Q: What does GGA-PBEsol give for monoclinic Ba1 La2 O6 Zr1 (space group P2<sub>1</sub>/c) (-2% uniaxial strain along [010])?
A: The electron effective mass is 0.65 electron masses.

Q: What does GGA-PBE give for SnGe2STe2 (space group Cm)?
A: The shortest distance from Sn to its first shell of neighbours is 2.755 Å and the longest distance from Sn to its first shell of neighbours is 3.369 Å.

Task: estimate the SevenNet-l3i5 (machine-learned potential) result for tetragonal Hf2 S8 Ti1 Zr1 (space group P-42m).
Answer: elastic constant C11 140.2 GPa, elastic constant C12 64.44 GPa, elastic constant C13 65.82 GPa, elastic constant C33 157.2 GPa and elastic constant C44 -48.24 GPa

Task: estimate the GGA-PBE result for cubic Co1 Fe1 Pd2 (space group F-43m).
Answer: volume 13.8 Å³ per atom

Task: estimate the SevenNet-0 (machine-learned potential) result for hexagonal C2 Si1 Ti1 (space group P6<sub>3</sub>mc).
Answer: bulk modulus 187 GPa

Task: estimate the PW91 result for rhombohedral C5 Nb2 Ta2 W1 (space group R-3m) (remark: doubtful: it includes the strain energy of another functional's geometry).
Answer: formation energy -0.46 eV per atom

Task: estimate the GGA-PBEsol result for orthorhombic aluminium tantalate (AlTaO<sub>4</sub>) (space group Cmc2<sub>1</sub>) (+1.5% biaxial strain in the (001) plane).
Answer: calculated smallest direct gap 2.877 eV

Q: What does GGA-PBE give for orthorhombic C1 Sn1 Te1 Zn1 (space group I2<sub>1</sub>2<sub>1</sub>2<sub>1</sub>) (+1% biaxial strain in the (001) plane)?
A: The volume is 22.7 Å³ per atom.